(101̄4) facet of CoCl₂, reaction Co* + 2 Cl* + HCOOH(g) → Co vacancy + CoCl(HCOO)(g) + HCl(g) at a top Co atom (originally bonded to 5 Cl), surface area of 1.49 nm² per cell | rev-vdW-DF2//r2SCAN+rVV10 (remark: r2SCAN+rVV10 missed its lab check on which materials etch) | overall reaction energy per atom removed: 2.45 eV
wurtzite BeO alloyed with Zn at 16.7% of the cation sites, zero stress, one Be₄₀Zn₈O₄₈ special quasirandom structure (SQS) | r²SCAN (remark: not checked against measurements) | lattice constant a: 2.785 Å | lattice constant c: 4.515 Å
amorphous indium zinc oxide with an atomic In:Zn ratio of 1:3, O atom (bonded to 4 Zn; 3.63 Å from the defect) at interstitial H (charge -1; as a hydroxyl; nearest metals Zn at 2.4 Å, Zn at 2.4 Å, In at 2.5 Å, In at 2.6 Å and Zn at 3.4 Å) | HSE06 on r2SCAN geometries (remark: such values missed their lab check; a learned potential made the glass; it may ionize in a larger cell; metals trap two of the electrons, and in HSE06 such forms are almost never as stable as charge +1) | quadrupole coupling C_Q of ¹⁷O: -1.10 MHz
amorphous In-Ga oxide (In:Ga = 1:1), O atom (bonded to 3 In and 1 Ga; 3.12 Å from the defect) at interstitial H (charge -1; as a hydroxyl; nearest metals In at 2.4 Å, In at 2.5 Å, Ga at 2.8 Å, In at 2.9 Å and In at 3.0 Å) | LAK on r2SCAN geometries (remark: such values missed their lab check; a learned potential made the glass; it may ionize in a larger cell; metals trap two of the electrons, and in HSE06 such forms are almost never as stable as charge +1; includes a lasting rearrangement of the glass) | quadrupole coupling C_Q of ¹⁷O: 2.11 MHz
Si, pair made of oxygen in an interstitial position and fluorine in an interstitial position (Oᵢ–Fᵢ), 0 charge state, S = 1/2, symmetry close to Cs | PBEsol on HSE06 geometries (remark: this charge is never the stable one) | net spin on all the F atoms: 0.02 electrons | net spin on all the O atoms: 0.01 electrons | net spin on all the Si atoms: 0.97 electrons
amorphous InGaZnO4 of low density (4.75 g/cm³), Ga atom (with a share of the trapped electrons; neighbours O at 1.83, 1.88 and 1.88 Å; nearest metal In at 2.74 Å; 6.31 Å from the defect) at interstitial H (charge -1; as a hydroxyl; nearest metals In at 2.7 Å, In at 2.8 Å, In at 2.8 Å, Ga at 2.8 Å and Ga at 2.9 Å) | HSE06 on r2SCAN geometries (remark: such values missed their lab check; a learned potential made the glass; it may ionize in a larger cell; metals trap two of the electrons, and in HSE06 such forms are almost never as stable as charge +1; includes a lasting rearrangement of the glass) | quadrupole coupling C_Q of ⁷¹Ga: -21.2 MHz | field-gradient asymmetry η: 0.65
[Cu(NCS)(H₂O)₅]⁺ cation in water, octahedral, doublet, ligand bound by 1 N; ligand, in any protonation state: thiocyanate | B3LYP-D4/C-PCM with no outer waters | O-H bond length of the most positive H: 0.972 Å | zero-point energy: 345.3 kJ/mol | coordination number of Cu: 6
h-BN-like GaN with 16.7% Lu substitution on the cation sublattice, layers constrained to be planar, ε_xx = ε_yy = +3% referred to the wurtzite phase's (0001) plane, one SQS realization, Ga₄₀Lu₈N₄₈ | GGA-PBEsol (remark: not checked against measurements) | lattice constant a: 3.367 Å | lattice constant c: 4.772 Å
freestanding (101)-oriented tetragonal ZrO₂ (P42/nmc) thin film with a thickness of 3 cation layers, indexing cell: 3.6 × 3.6 × 5.2 Å, in-plane lattice: relaxed, reference area: as cut, surfaces: bare | r2SCAN+rVV10 (remark: not checked against measurements; the film left that phase as it relaxed, and what it became depends on the search) | spacing between cation layers 1 and 2 (counted from the surface, mean of both faces): 3.042 Å
gaseous TiF3, name: titanium trifluoride | ωB97M-V//ωB97X-D3(BJ) | vertical ionization energy: 9.87 eV
gaseous AlH2Br⁻, doublet, anion of: bromodihydridoaluminium | ωB97X-D3(BJ) | harmonic wavenumber (mode 1 of 6 in ascending order): 305 cm-1 | harmonic wavenumber (mode 2 of 6 in ascending order): 497 cm-1 | harmonic wavenumber (mode 3 of 6 in ascending order): 604 cm-1 | harmonic wavenumber (mode 4 of 6 in ascending order): 746 cm-1 | harmonic wavenumber (mode 5 of 6 in ascending order): 1729 cm-1 | harmonic wavenumber (mode 6 of 6 in ascending order): 1729 cm-1
Mo (Im3̄m, no. 229), Ti_Mo-O_i pair, 108-site cell, d_pair = 1.94 Å, 2 host neighbors in common, CN(O–Mo) = 3 | r²SCAN | change in the relaxation volume on pairing: 0.1 Å³ | largest displacement of a host atom: 0.33 Å | Bader charge of Ti: 1.30 e | shortest Ti-Mo distance: 2.73 Å | displacement of Ti off the lattice site: 0.03 Å | Bader charge of O: -1.28 e
gaseous SiFClBr, name: bromochlorofluorosilyl radical | ωB97X-D3(BJ) | zero-point energy: 0.158 eV
gas-phase dissociative electron attachment e⁻ + ZnMeF → ZnMe + F⁻ | PBE0-D3(BJ)//ωB97X-D3(BJ) (remark: not checked against measurements) | thermochemical threshold energy at 0 K: 2.14 eV
the gas-phase dissociative ionization e⁻ + SnOI2 → SnI2⁺ (rearranged) + O + 2 e⁻ | PBE0-D3(BJ)//ωB97X-D3(BJ) (remark: not checked against measurements) | thermochemical threshold energy at 0 K: 11.05 eV
polar orthorhombic (Pca2_1) Hf₀.₅Zr₀.₅O₂, La on 6.25% of cation sites, Si on 3.12% of cation sites, compensating O vacancies on 1.56% of O sites, unstressed, one Zr₁₅Hf₁₄La₂SiO₆₃ special quasi-random structure, single-domain, long axis labelled 1, positive 3 along the polarization relative to the fluorite parent phase | DFT-LDA (remark: not checked against measurements) | piezoelectric constant e33: -1.26 C/m² | piezoelectric constant e31: -0.43 C/m² | piezoelectric constant e32: -1.33 C/m² | piezoelectric constant e15: 0.16 C/m² | piezoelectric constant e24: 0.80 C/m²